compound & symmetry & system & method & result \\
\hline
SrRhSb & P21/c & - & r2SCAN+rVV10 & net magnetic moment 0.00 μB/atom \\
MgCaB₂O₅ & P2₁/c & - & r²SCAN & shear modulus 61 GPa; Young's modulus 155 GPa \\
GaNaP & C2/m & - & r²SCAN & shear modulus 22 GPa; Young's modulus 56 GPa \\
Al₄B₆O₁₅ & R3 & - & DD-r2SCANH & excess of the least direct gap over the band gap by DD-r2SCANH 0.19 eV \\
BiZr₈ (331) & Cmcm & - & r²SCAN & surface energy 1.45 J/m2 \\
Ca₂O₂Cl₂ & C2/m & - & r²SCAN & net magnetic moment 0.00 μB/atom \\
SnNa₄O₄ & P1̄ & - & r²SCAN & shear modulus 27 GPa; Young's modulus 68 GPa \\
In₂Ti₂N & P6₃/mmc & - & r²SCAN & formation energy -0.94 eV/atom \\
Ti₅Te₄ & I4/m & - & r2SCAN+rVV10 & density 6.17 g/cm³; energy above competing phases -73 meV/atom; cohesive energy 4.64 eV/atom; states at Fermi level 0.49 per eV per atom \\
V₂TiO₄ & Fd3̄m & start: r²SCAN & G0W0@r2SCAN & band gap by G0W0 from r2SCAN 1.35 eV; least direct gap within one spin by G0W0 from r2SCAN 1.41 eV; splitting of the conduction edge between the spins by G0W0 from r2SCAN 0.00 eV; splitting of the valence edge between the spins by G0W0 from r2SCAN 0.00 eV \\
TlFe₃S₂O₁₄H₆ & R3̄m & - & PBEsol+DMFT at 600 K & magnetic ions' share of the states at the poorer edge of that gap 65 % \\
FeBe3 & Pm-3m & (111) surface & r²SCAN & surface energy 2.61 J/m2 \\